crystal  space group  case  theory  remark  result
tetragonal In3Ti  I4/mmm, #139  -  DFT (LDA)  -  average DOS within approximately ±0.2 eV of the Fermi level 0.538 states/eV per atom; average v_F 4.285 10⁵ m/s
triclinic Hg5NaS6  P1, #1  dopants far apart  r2SCAN+SOC  doubtful: it includes the strain energy of another functional's geometry  defect–defect interaction energy (negative if attractive) -0.354 eV
monoclinic Ag3ScAs2O8  C2/m, #12  -  MN15  -  computed widest DOS gap near the Fermi level E_F 4.593 eV; computed highest occupied to lowest unoccupied eigenvalue gap 4.593 eV
Mg5Ag4Cu  P4/mmm  In substituting for Ag (8-fold site), 1 in 16  vdW-DF-cx  doubtful: it includes the strain energy of another functional's geometry  energy of substitution 0.46 eV
rhombohedral BiGaTe2 (10-10)  R-3m, #166  5.1 Å thick film  PET-MAD-S 1.6 (machine-learned potential)  -  surface energy σ 0.32 J/m²
monoclinic CoLaC (010)  P21/c, #14  9.4 Å thick film  hybrid DFT (HSE06)  -  E_vac − E_F 2.54 eV
beta-CdUO4  -  neutral O monovacancy (V_O) (3-fold site), 24 atoms per supercell  DFT (r2SCAN)  -  total spin moment m_s of the cell 2 μ_B; largest single-site spin moment (m_max) 1.098 μ_B
tetragonal GaY4Mg3  P4/mmm, #123  Ag replacing Mg (Ag_Mg) (next to 6 Mg and 8 Y), sublattice concentration 1/12  DFT (r2SCAN)  -  a 3.725 Å; cell parameter along the c axis 15.01 Å; average distance from the dopant site to its 14 nearest neighbors 3.461 Å; change in cell volume per atom -1.030 %
tetragonal WMnBa2O6  I4/mmm, #139  Mo replacing W (Mo_W), sublattice concentration 1/4  DFT (PBEsol)  not the ground state  a 5.758 Å; cell parameter along the c axis 8.014 Å; average distance from the dopant site to its 6 nearest neighbors 1.946 Å; change in cell volume per atom -1.591 %
orthorhombic Ru3ZrHf2Ge2Si  Amm2, #38  -  DFT (r2SCAN)  -  computed band gap 0.00 eV
orthorhombic ZnMnF4  Pnc2, #30  neutral F monovacancy (V_F) (next to 1 Mn and 2 Zn), 24 atoms per supercell  r2SCAN0  not the ground state; doubtful  computed widest DOS gap near the Fermi level E_F 2.161 eV
tetragonal Al5Co  I4/mcm, #140  neutral Co monovacancy (V_Co), 24 atoms per supercell  AM05  -  average DOS within approximately ±0.4 eV of the Fermi level 0.349 states/eV per atom
tetragonal CdRb2F4 (001)  I4/mmm, #139  20.7 Å thick film  LDA+SOC  -  EA 2.37 eV
orthorhombic Ga2Fe3Re3  Pmmm, #47  -  DFT (PBEsol)  -  magnetic moment per atom 0.75 μB/atom
monoclinic SnCdO3  P21/m, #11  Bi replacing Sn (Bi_Sn), sublattice concentration 1/6  hybrid DFT (HSE06)  -  computed highest occupied to lowest unoccupied eigenvalue gap 0.249 eV; total spin moment m_s of the cell 1 μ_B; largest single-site spin moment (m_max) 0.170 μ_B
Ba8Au2P  C2/m  (110) surface, 15.9 Å film  DFT (r2SCAN)  -  E_vac − E_F 2.25 eV